Relaxed structures from a DFT study of S on O's site next to interstitial Li in HfO2 (P21/c); on the O site with 3 Hf at 2.04 to 2.14 Å

They can include metastable forms, forms that only their symmetry keeps from distorting, and reference structures, such as a clean host or a free molecule. Many lattices were held, and may come from another functional. Learned potentials proposed many of the starting structures, and made any amorphous part.

A supercell with the defect (48 Hf, 1 Li, 95 O and 1 S atoms, charge +1), relaxed in r2SCAN:
145
Lattice="-4.2489 10.3633 -5.2169 4.2489 10.3633 5.2169 11.0918 -5.1816 -5.2374" pbc="T T T"
Hf 7.73 5.405 -8.931
O 6.136 6.519 -7.907
O 6.669 3.854 -7.757
O 6.636 9.04 -7.685
O 8.445 0.853 -7.029
O 3.368 6.001 -7.016
O 8.435 5.983 -6.989
O 8.47 11.235 -6.998
Hf 5.104 4.964 -6.757
Hf 5.085 10.159 -6.716
Hf 7.311 2.394 -6.344
Hf 2.231 7.5 -6.311
Hf 7.307 7.556 -6.314
O 9.049 3.428 -6.086
O -1.041 8.456 -6.107
O 9.041 8.622 -6.068
O 9.044 -1.746 -6.044
O 3.931 3.434 -6.023
O 3.942 8.605 -6.047
O 5.737 1.269 -5.351
O 10.832 1.292 -5.351
O 10.834 6.442 -5.356
O 10.859 11.623 -5.356
O 10.705 -3.912 -5.258
O 0.645 6.406 -5.316
O 5.736 6.43 -5.32
O 0.655 11.589 -5.32
O 5.732 11.623 -5.32
O 6.26 3.934 -5.143
O 1.193 9.071 -5.108
O 6.232 9.114 -5.096
O 11.207 -1.152 -5.022
O 8.036 1.748 -4.426
O 2.964 6.881 -4.413
O 8.039 6.934 -4.402
O 2.938 12.098 -4.4
O 8.041 12.103 -4.401
Hf 4.756 2.792 -4.185
Hf 9.771 2.817 -4.154
Hf 9.774 7.989 -4.155
O -2.37 12.324 -4.171
Hf 9.774 13.178 -4.165
Hf 9.679 -2.377 -4.053
Hf -0.464 7.984 -4.147
Hf 4.677 7.985 -4.132
Hf -0.506 13.175 -4.124
Hf 4.656 13.162 -4.129
Hf 6.888 0.222 -3.728
Hf 11.973 0.267 -3.657
Hf 1.742 5.443 -3.703
Hf 6.883 5.411 -3.705
Hf 11.981 5.394 -3.708
Hf 1.766 10.584 -3.687
Hf 6.877 10.583 -3.692
Hf 11.967 10.579 -3.734
Hf 6.859 15.739 -3.703
O 8.601 4.33 -3.451
O -1.607 9.558 -3.492
O 8.594 -0.815 -3.419
O 3.463 4.27 -3.415
O 3.491 9.498 -3.433
O 8.608 9.514 -3.437
O 3.483 14.677 -3.429
O 8.601 14.686 -3.436
Li 2.475 2.848 -2.841
O 5.306 1.307 -2.727
O 10.398 1.359 -2.712
O 0.174 6.519 -2.722
O 5.291 6.497 -2.716
O 10.411 6.522 -2.738
O 0.166 11.701 -2.731
O 5.305 11.695 -2.713
O 10.413 11.703 -2.744
O 5.292 16.848 -2.721
O 5.896 -1.411 -2.554
O 5.788 3.831 -2.53
O 0.709 3.855 -2.457
O 10.906 3.854 -2.513
O 0.674 9.03 -2.514
O 5.798 9.015 -2.503
O 10.92 9.028 -2.53
O 0.663 14.19 -2.522
O 5.795 14.193 -2.486
O 7.586 0.846 -1.789
O 7.607 6.028 -1.807
O 12.72 6.036 -1.8
O 2.498 6.06 -1.806
O 2.491 11.221 -1.801
O 7.602 11.212 -1.76
O 2.468 16.345 -1.784
Hf 4.457 -0.33 -1.507
Hf -0.947 5.02 -1.517
Hf 4.214 4.966 -1.52
Hf 9.338 4.965 -1.54
Hf 4.22 10.139 -1.539
Hf 9.34 10.138 -1.543
Hf -0.896 10.159 -1.531
Hf -0.885 15.339 -1.528
Hf 4.214 15.315 -1.523
S 2.285 0.615 -1.377
Hf 6.446 2.378 -1.082
Hf 11.548 2.395 -1.082
Hf 6.439 7.539 -1.096
Hf 1.313 7.575 -1.09
Hf 11.554 7.556 -1.111
Hf 1.312 12.736 -1.099
Hf 6.435 12.74 -1.075
Hf 1.354 17.913 -1.104
Hf 1.034 2.554 -0.837
O 2.957 3.444 -0.841
O 8.164 3.452 -0.821
O 13.276 3.464 -0.834
O 3.042 8.638 -0.817
O 8.169 8.612 -0.836
O 3.056 13.788 -0.825
O 4.858 6.423 -0.114
O 9.975 6.43 -0.132
O 4.885 11.592 -0.11
O 5.316 3.913 0.084
O 10.47 3.923 0.105
O 0.242 9.125 0.105
O 5.357 9.07 0.081
O 10.475 9.123 0.073
O 0.256 14.295 0.097
O 5.365 14.266 0.146
O 0.253 19.47 0.087
O 2.031 6.938 0.821
O 7.17 6.904 0.814
O 12.222 6.948 0.842
O 2.04 12.1 0.807
O 2.053 17.298 0.831
O 7.166 12.122 0.915
Hf 3.772 7.964 1.078
Hf 8.912 7.964 1.058
Hf 3.754 13.161 1.086
Hf 5.998 5.378 1.515
Hf 5.989 10.488 1.462
O 2.639 4.402 1.772
O 2.616 9.506 1.793
O 7.786 9.518 1.773
O 2.63 14.707 1.795
O 4.441 6.496 2.494
O 4.374 11.725 2.488
O 4.901 8.963 2.656
Hf 3.377 10.155 3.678
